DFT results

AsSbO4 [No. 52] / SevenNet-0 (machine-learned potential) / ΔHf -1.28 eV per atom
La2NiMnS6 [Fm-3m] / DFT (PBEsol) / ΔHf -1.22 eV per atom
NbW3S6Se2 [No. 156] / PBE+D3(BJ) / ΔHf -0.89 eV per atom
PdNiSi2 [P21/m] / DFT (LDA) (remark: doubtful: it includes the strain energy of another functional's geometry) / ΔHf -0.59 eV per atom
W2CrOsO12 [No. 44] / DFT (PBEsol) / ΔHf -1.69 eV per atom
GeSi3O8 [No. 160] / AM05 / ΔHf -2.33 eV per atom
TaVC [No. 156] / vdW-DF-C09 / ΔHf -0.58 eV per atom
Re2RuB2 [P4/mbm] / r2SCAN+rVV10 (remark: doubtful: it includes the strain energy of another functional's geometry) / ΔHf -0.11 eV per atom
Cr2Ni3Zn [No. 123] / DFT (PBEsol) (remark: doubtful) / ΔHf -0.04 eV per atom
HfWN2 [No. 164] / DFT (PBE) / ΔHf -0.75 eV per atom
TiZr2NbSi4 [No. 47] / DFT (r2SCAN) (remark: doubtful: it includes the strain energy of another functional's geometry) / ΔHf -0.47 eV per atom
CdHgZn6S8 [No. 156] / DFT (PBEsol) / ΔHf -0.69 eV per atom
weberite-type Ag2NiInF7 / PBE+U / ΔHf -2.12 eV per atom
SiO2 [P6222] / DFT (r2SCAN) (remark: doubtful: it includes the strain energy of another functional's geometry) / ΔHf -3.05 eV per atom; vs experiment: SiO2 (alpha, P3121): formation enthalpy -910.94 kJ/mol (298 K)
PtNi2 [Cmcm] / DFT (LDA) / ΔHf -0.06 eV per atom
Rb3LiO2 [No. 224] / DFT (LDA) (remark: doubtful: it includes the strain energy of another functional's geometry) / ΔHf -1.23 eV per atom
GdAgOSe [No. 109] / SevenNet-0 (machine-learned potential) / ΔHf -1.50 eV per atom
Ag2NiCrF7 [No. 74] / PBE+U / ΔHf -2.21 eV per atom
ScAgO2 [R3m] / DFT (LDA) (remark: doubtful: it includes the strain energy of another functional's geometry) / ΔHf -2.46 eV per atom
WNbS3Se [No. 156] / PBE+D3(BJ) / ΔHf -0.95 eV per atom
Sc2CaS4 [No. 227] / PET-OMAD-S+D3(BJ) (machine-learned potential) / ΔHf -2.08 eV per atom
AgS [No. 15] / DFT (LDA) / ΔHf -0.08 eV per atom
Pb4SSe2Te [No. 6] / PET-OMat-S (machine-learned potential) (remark: doubtful: it relaxed to a cell whose proportions differ from the given one's by over 8%) / ΔHf -0.43 eV per atom
Ga4Te2SeS [No. 156] / PET-OMAD-S+D3(BJ) (machine-learned potential) / ΔHf -0.40 eV per atom